Within HSE06, monoclinic Sr2Zn3F10 (C2/m) is found to have a calculated E_g^dir of 6.83 eV and a calculated band gap in the presence of spin-orbit coupling of 6.79 eV. Within HSE06, orthorhombic RbPaSnS4 (Imma) is found to have a calculated E_g^dir of 1.64 eV, a calculated band gap in the presence of spin-orbit coupling of 1.34 eV and a calculated spin-orbit-corrected direct band-gap energy of 1.45 eV. monoclinic Ba2CmF8 (C2/m) was studied in HSE06, where its calculated E_g^dir equals 2.14 eV and its calculated band gap in the presence of spin-orbit coupling equals 1.99 eV. Within HSE06, Pb4Pt2Sb2O13 (Imm2) is found to have a calculated E_g^dir of 1.34 eV, a calculated band gap in the presence of spin-orbit coupling of 1.20 eV and a calculated spin-orbit-corrected direct band-gap energy of 1.20 eV. NpH2F4 (P2/m) was studied in HSE06, where its calculated E_g^dir equals 3.52 eV. trigonal BiSnTaO6 (P-31c) was studied in HSE06, where its calculated E_g^dir equals 3.27 eV, its calculated band gap in the presence of spin-orbit coupling equals 3.02 eV and its calculated spin-orbit-corrected direct band-gap energy equals 3.02 eV. AlSnTaO6 (P-31c) was studied in HSE06, where its calculated E_g^dir equals 4.68 eV, its calculated band gap in the presence of spin-orbit coupling equals 4.37 eV and its calculated spin-orbit-corrected direct band-gap energy equals 4.68 eV. LiNbO3-type ZnTiO3 (R3c) was studied in GW (G0W0@r2SCAN), where its calculated E_g^dir equals 4.93 eV, its VBM quasiparticle weight Z equals 0.75, its CBM quasiparticle weight Z equals 0.73, its calculated band gap in the presence of spin-orbit coupling equals 4.86 eV and its calculated spin-orbit-corrected direct band-gap energy equals 4.92 eV. As measured, ZnTiO3 (R-3) has a band gap of 3.06 eV and a band gap of 3.1 eV. Within HSE06, Y3CuSnS7 (P63) is found to have a calculated E_g^dir of 2.55 eV, a calculated band gap in the presence of spin-orbit coupling of 2.55 eV and a calculated spin-orbit-corrected direct band-gap energy of 2.55 eV. Within HSE06, monoclinic Cs2KNa2ReO6 (C2/m) is found to have a calculated E_g^dir of 3.68 eV, a calculated band gap in the presence of spin-orbit coupling of 3.55 eV and a calculated spin-orbit-corrected direct band-gap energy of 3.63 eV. tetragonal Tb2Ti2O5S2 (I4/mmm) was studied in HSE06 (remark: 4f levels left out), where its calculated E_g^dir equals 1.89 eV. Within HSE06, tetragonal Ba8Sb4OF2 (I4/mmm) is found to have a calculated E_g^dir of 1.13 eV, a calculated band gap in the presence of spin-orbit coupling of 0.92 eV and a calculated spin-orbit-corrected direct band-gap energy of 0.92 eV.